{"formula": "hexagonal ordered Si0.5Sn0.5", "sg": "P-6m2", "case": "(0001) surface, 7.0 Å film, hydrogen-capped", "xc": "PBEsol", "CBM depth below vacuum [eV]": 4.17}
{"formula": "rhombohedral AlGaO3", "sg": "R3c", "case": "(11-20) surface, 9.7 Å film", "xc": "LDA", "CBM depth below vacuum [eV]": 4.99}